Q: What does DFT-LDA give for Fe$_{6}$N$_{2}$NiPt (space group Fm$\bar{3}$m, no. 225) (remark: doubtful: it includes the strain energy of another functional's geometry)?
A: The energy of mixing from Fe3PtN and Fe3NiN in the Pm-3m structure is 5.710 meV/atom.